Simulation summary

| Formula | Symmetry | Method | Remark | B0 [GPa] | observed |
|---|---|---|---|---|---|
| triclinic Ni₂Cu₁₃ | P-1, no. 2 | MEAM (force field) | - | 148 | - |
| tetragonal Fe₂Al | I4₁/amd, no. 141 | MEAM (force field) | doubtful: the cell is unstable against strain in DFT | 140 | - |
| hexagonal Ca₉TeSe₂C₉ | P-62m, no. 189 | MACE-MPA-0 (machine-learned potential) | - | 65 | - |
| trigonal Nb₂Mo₂Co₃ | P3m1, no. 156 | r²SCAN | - | 248 | - |
| LaYNiCu | Amm2 | MACE-MPA-0 (machine-learned potential) | - | 53 | - |
| tetragonal ScZrRuAg | P4mm, no. 99 | GGA-PBEsol | - | 122 | - |
| tetragonal BaAuAgGe₂ | I-4m2, no. 119 | GGA-PBEsol | - | 72 | - |
| orthorhombic Ag₂SnSeTe₂ | Cmc2₁, no. 36 | PET-MAD-S 1.6 (machine-learned potential) | - | 42 | - |
| LiNbO3-type zinc metatitanate | - | GGA-PBEsol | - | 195 | - |
| rhombohedral La₄AsTe₃ | R-3m, no. 166 | GGA-PBEsol | - | 64 | - |
| tetragonal ordered Cd₀.₂₅Hg₀.₇₅Se | I-42m, no. 121 | GGA-PBEsol | - | 52 | - |
| rhombohedral ordered Ba₂Si₀.₅Ge₀.₅ | R-3m, no. 166 | SevenNet-l3i5 (machine-learned potential) | - | 22 | - |
| trigonal CaY₂Te₃ | P-3m1, no. 164 | SevenNet-0 (machine-learned potential) | - | 41 | - |
| cubic TiS2 | Fd-3m | MACE-MPA-0 (machine-learned potential) | - | 44 | TiS2 (P-3m1): bulk modulus = 45.9 GPa |
| orthorhombic Ba₂TaAs₃ | Cmcm, no. 63 | PET-OMAD-S (machine-learned potential) | doubtful: it relaxed to a cell whose proportions differ from the given one's by over 8% | 47 | - |
| In2SeS | Pmn21 | GGA-PBEsol | doubtful: it relaxed to a cell whose proportions differ from the given one's by over 8% | 33 | - |
| cubic Cs₂ThI₆ | Fm-3m, no. 225 | GGA-PBEsol | - | 10 | - |
| tetragonal CuSnSb₂ | I-42d, no. 122 | PET-OMAD-S (machine-learned potential) | - | 52 | - |
| orthorhombic BaSrPd₂Pb₆ | Amm2, no. 38 | GGA-PBEsol | - | 54 | - |
| monoclinic Mg₅BeS₃Te₃ | Cm, no. 8 | PET-OMat-S+D3(BJ) (machine-learned potential) | - | 46 | - |
| rhombohedral Fe₆Mn₂Co | R-3, no. 148 | MEAM (force field) | - | 164 | - |
| cubic HfTiRu₆C | F-43m, no. 216 | MACE-MPA-0 (machine-learned potential) | - | 249 | - |
| cubic Ca₃PCl₃ | Pm-3m, no. 221 | PET-OMAD-S (machine-learned potential) | - | 44 | - |
| trigonal Ba₂Rh | P-3m1, no. 164 | PET-OMAD-S (machine-learned potential) | - | 17 | - |
| Hf3TiN | Pm-3m | HSE | - | 158 | - |
| triclinic RbCdInI₅Br | P1, no. 1 | MACE-MPA-0+D3(BJ) (machine-learned potential) | doubtful: it relaxed to a cell whose proportions differ from the given one's by over 8% | 13 | - |
| orthorhombic Rb₂Cs₂Au₈As₃P | C222, no. 21 | PET-OMAD-S (machine-learned potential) | doubtful: it relaxed to a cell whose proportions differ from the given one's by over 8% | 33 | - |
| orthorhombic NiPtSi₂ | Pmn2₁, no. 31 | r²SCAN | - | 183 | - |
| monoclinic CsKO | C2/m, no. 12 | GGA-PBEsol | - | 5 | - |
| tetragonal TaRh₂Zn | I4/mmm, no. 139 | PET-MAD-S 1.6 (machine-learned potential) | - | 237 | - |
| tetragonal Fe₈Ga | I4/mmm, no. 139 | MACE-MPA-0 (machine-learned potential) | - | 175 | - |
| Ti2NiAs | P21/m | GGA-PBEsol | - | 161 | - |